At the r2SCAN solubility by mass action in a pair-diffusion simulation level, 34 nm P-doped Si (4×10²⁰ cm⁻³) on B-doped Si (5×10¹⁸ cm⁻³) after annealing at 1150 °C for 0.001 s with 2.3 times the interstitial concentration shows an active surface doping concentration of 24.4 10¹⁹ cm⁻³.